[PBEsol] Ti4PdAg3 in P4/mmm, on the lattice of Sc4PdAg3: calculated energy band gap = 0.00 eV
[r²SCAN+D3(BJ)] GeBiTe2Se in C2, -0.5% biaxial strain in the (001) plane (remark: without LO-TO splitting): ω_max(Γ) = 300 cm⁻¹
[r²SCANh] rhombohedral NaRuF6 in No. 148, -1% (0001) biaxial strain: maximum local spin moment = 2.248 Bohr magnetons
[r2SCAN] Pd3Se2 in R32, at 2.5 GPa: lowest optical-branch frequency at the BZ center (negative for an imaginary mode) = 120.6 cm⁻¹
[HSE06] trigonal InMnGaF6 in No. 149: volume = 17.1 A^3/atom
[SevenNet-l3i5 (machine-learned potential)] BaAgCuZn in R3m: G_VRH = 13.32 GPa, Hill-averaged Young's modulus = 36.27 GPa, second-order elastic constant C11 = 77.82 GPa, second-order elastic constant C12 = 39.71 GPa, second-order elastic constant C13 = 31.03 GPa, second-order elastic constant C33 = 49.10 GPa
[WC] tetragonal RbSrH2F in No. 123 (remark: without LO-TO splitting): ω_max(Γ) = 1140 cm⁻¹
[r2SCAN] rhombohedral LuTiN2 in No. 166 (remark: without LO-TO splitting): ω_max(Γ) = 615 cm⁻¹
[LDA] YRhTe in F-43m: volume = 21.7 A^3/atom
[r²SCAN+SOC] tetragonal Ca3SnTe4 in No. 121: calculated direct band gap = 1.762 eV
[r2SCAN] orthorhombic InAl3Sb4 in No. 38: crystal density = 4.592 g cm⁻³, average nearest-neighbour interatomic distance = 2.693 Å, lattice parameter a = 4.438 Å, cell parameter along the b axis = 8.874 Å, lattice parameter c = 12.54 Å, ⟨dNN⟩ (Sb site, 4-fold coordination) = 2.717 Å
[B3PW91] cubic calcium chloride in No. 225 (remark: doubtful: it includes the strain energy of another functional's geometry): relative total energy (Pnnm phase taken as zero) = 55.16 meV per atom
[PBEsol+D3(BJ)] triclinic CdAlGaSe3Te in No. 1, -1.5% (100) biaxial strain: calculated direct band gap = 1.556 eV
[HSE06] hexagonal Cd4Pt2InAl in No. 187, same cell size and shape as Mg4Pt2InAl: DOS within ~0.2 eV of EF = 0.195 states/eV per atom
[r2SCAN] cubic TiPdPtGa in No. 216: crystal density = 11.55 g cm⁻³, average nearest-neighbour interatomic distance = 2.694 Å, lattice parameter a = 6.222 Å, ⟨dNN⟩ (Pt site, 8-fold coordination) = 2.694 Å
[SCAN+rVV10] TlSe-type InGaSe2 in No. 140: DOS within ~0.4 eV of EF = 0.123 states/eV per atom